DFT results

crystal & system & functional & remark & result \\
\hline
Br⁺ + Ag + 2e⁻ channel in the electron ionization of gas-phase AgBr & - & r2SCAN-D4//ωB97X-D3(BJ) & not checked against measurements; includes a large, rough spin-orbit shift & thermochemical threshold energy at 0 K 14.65 eV \\
alpha-quartz silica & complex of Ge substituting for Si and a Si-site vacancy, charge 0, atom: O with 2 O at 1.45 to 1.46 Å, part of the defect & r2SCAN ΔSCF & such values missed their lab check & initial-state part of the O 1s shift (relative to the perfect crystal) 3.73 eV \\
fluorinated anatase TiO2 (101) slab with 10.3 F atoms per square nanometre & ligand transfer F* + SiCl2(CH3)2 → Cl* + SiFCl(CH3)2, which hands Cl to a top Ti atom (originally bonded to 4 O and 2 F), simulation cell with a 1.16 nm² cross-section parallel to the surface & r2SCAN+rVV10 & - & length of the new Cl-Ti bond in the product 2.19 Å \\
F in place of O in a stack of (010) monoclinic HfO2 between (001) TiN electrodes & 3-fold Hf-coordinated site in m-HfO2, 9.9 Å from the electrode's outermost plane at interface 1, 9.4×10¹³ cm⁻² & r2SCAN & one site in one model; not checked against measurements & formation energy at the electrode's Fermi level (against F2 molecules and O2 molecules) 1.03 eV \\
protonolysis channel of the gas-phase TiI4 + (CH3)3CNH2 reaction leading to Ti((CH3)3CNH)I3 + HI & - & ωB97M-V//ωB97X-D3(BJ) & - & Eckart tunneling factor at the highest transition state (100 °C) 1.9; Eckart tunneling factor at the highest transition state (200 °C) 1.5; Eckart tunneling factor at the highest transition state (300 °C) 1.3; Eckart tunneling factor at the highest transition state (400 °C) 1.2 \\
ScSi(010) slab with one Ti atom substituted at the Si site 0.4 Å below its Sc-terminated surface & axes c < a < b & BEEF-vdW on rescaled rev-vdW-DF2 geometries & the same calculation in rev-vdW-DF2 missed its lab check on pure metals; magnetic, but relaxed without spin & substitution energy (Ti taken from solid Ti, Si returned to solid Si) 2.79 eV \\
AlCl2F(ads) → AlCl2(ads) + F(ads) on CoAl(110) with mixed Al/Co termination & - & optB88-vdW//rev-vdW-DF2 & the same calculation in rev-vdW-DF2 missed its lab check; no saddle was found on the path; the top lies below the separated reactants or products & energy of the proposed path's top above the adsorbed reactant 0.61 eV; energy of the proposed path's top relative to the gas-phase reactant -1.44 eV \\
low-density amorphous structure of InGaZnO4 at 5.24 grams per cubic centimetre & O atom (bonded to 1 In, 2 Ga and 1 Zn; 3.80 Å from the defect) at an O vacancy (charge +2; the missing O was bonded to 1 Ga and 2 Zn; nearest metals Zn at 1.9 Å, Zn at 2.0 Å, Ga at 2.2 Å, Zn at 3.3 Å and Ga at 3.5 Å) & LAK on r2SCAN geometries & such values missed their lab check; a learned potential made the glass & quadrupole coupling C_Q of ¹⁷O 3.53 MHz \\
SiH2I2 on a distorted clean cubic TaN(100) surface & molecular adsorption, coverage 0.65 nm⁻² & rev-vdW-DF2 & the same calculation in r2SCAN+rVV10 missed its lab check; may include a relaxation of the slab itself; the thin slab distorts; the surface is metastable, as it has a lower form; at best metastable, as a reacted form is lower in r2SCAN+rVV10 & adsorption energy (negative if bound) -2.32 eV \\
aqueous reaction H2O + [Si(OH)3(OIn(OH)3)]⁻ → Si(OH)4 + [In(OH)4]⁻ & undissociated solutes at 1 mol L⁻¹ in pure water, no explicit solvent molecules & DLPNO-CCSD(T)/CBS//B3LYP-D4 plus ωB97M-V/SMD solvation & checked against only a few measurements & Gibbs energy of reaction at 25 °C 22.1 kJ/mol \\
amorphous In-Ga-Zn-O (In:Ga:Zn = 4:2:3) & O atom (bonded to 2 In and 1 Zn; 3.24 Å from the defect) at an O vacancy (charge 0; the missing O was bonded to 1 In, 1 Ga and 1 Zn; nearest metals Ga at 1.6 Å, Zn at 1.7 Å, In at 2.3 Å, In at 3.0 Å and Zn at 3.1 Å) & HSE06 on r2SCAN geometries & such values missed their lab check; a learned potential made the glass & quadrupole coupling C_Q of ¹⁷O 5.89 MHz \\
amorphous In-Ga-Zn-O (In:Ga:Zn = 2:1:3) & Zn atom (bonded to 4 O; 2.92 Å from the defect) at interstitial H (charge +1; as a hydroxyl; nearest metals Zn at 2.3 Å, Zn at 2.3 Å, Zn at 2.7 Å, Zn at 2.7 Å and Ga at 2.8 Å) & HSE06 on r2SCAN geometries & such values missed their lab check; a learned potential made the glass & quadrupole coupling C_Q of ⁶⁷Zn -18.3 MHz \\